compound & symmetry & system & functional & result & measured \\
\hline
CsRbHfCl6 & #216 & - & DFT (r2SCAN) & density 3.65 g/cm³; energy above competing phases 2 meV/atom; cohesive energy 4.05 eV/atom & - \\
La3Ge & #63 & - & DFT (r2SCAN) & density 6.20 g/cm³; cohesive energy 4.46 eV/atom & - \\
Er3Sc & #221 & - & DFT (r2SCAN) & density 7.79 g/cm³; states at Fermi level 1.41 per eV per atom & - \\
antimony oxybromide (SbOBr) & #62 & - & r2SCAN+D4 & density 4.85 g/cm³; energy above competing phases 21 meV/atom & - \\
Ti2AlB2 & #65 & - & DFT (r2SCAN) & density 4.23 g/cm³; cohesive energy 5.88 eV/atom; states at Fermi level 0.329 per eV per atom & - \\
Bi2GeI2 & #166 & - & optB86b-vdW & density 6.72 g/cm³ & - \\
ScCoCuAl5 & I4mm & - & DFT (PBEsol) & density 4.31 g/cm³; states at Fermi level 0.42 per eV per atom & - \\
foordite (tin niobate) & - & - & DFT (r2SCAN) & density 5.67 g/cm³; energy above competing phases -29 meV/atom; cohesive energy 6.27 eV/atom & - \\
Y2GaI2 & #164 & - & r2SCAN+rVV10 & density 5.23 g/cm³; energy above competing phases 35 meV/atom; cohesive energy 4.12 eV/atom; states at Fermi level 0.35 per eV per atom & - \\
MgInCl3 & #221 & - & DFT (r2SCAN) & density 3.31 g/cm³; energy above competing phases 27 meV/atom; cohesive energy 3.27 eV/atom & - \\
Mn2Os7C & P-6m2 & - & DFT (r2SCAN) & density 18.93 g/cm³; cohesive energy 7.04 eV/atom; states at Fermi level 0.65 per eV per atom & - \\
SrPd2Cd2 & #139 & - & DFT (r2SCAN) & density 7.66 g/cm³; energy above competing phases 29 meV/atom; cohesive energy 2.94 eV/atom; states at Fermi level 0.32 per eV per atom & - \\
Y2NbRu3 & #166 & - & DFT (r2SCAN) & density 8.49 g/cm³; energy above competing phases 14 meV/atom; cohesive energy 5.95 eV/atom; states at Fermi level 0.66 per eV per atom & - \\
CdZnS2 & #122 & spin-unpolarized & DFT (r2SCAN) & density 4.51 g/cm³; cohesive energy 3.00 eV/atom & - \\
ferroelectric LN & #161 & - & r2SCAN+rVV10 & density 4.70 g/cm³; energy above competing phases -26 meV/atom; cohesive energy 6.22 eV/atom & density 4.65 g/cm³ (trigonal) \\
praseodymium scandate (PrScO3) & #62 & - & DFT (LDA) & density 6.17 g/cm³ & density 5.965 g/cm³ (perovskite, from unit-cell volume) \\